DFT results

B3PW91 predicts that tetragonal PbTiO3 (space group P4mm) has a theoretical energy gap of 3.06 eV.
DFT-LDA gives O5SnW (space group Pm) a theoretical energy gap of 0.35 eV.
HSEsol predicts that ZnS (space group P63mc) (at 12 GPa) has a theoretical energy gap of 3.94 eV. Measurements on ZnS (4H, P63mc) at ambient pressure find a band gap of 3.85 eV.
HSEsol predicts that an ultrathin sheet of Cl2Co has a theoretical energy gap of 3.67 eV.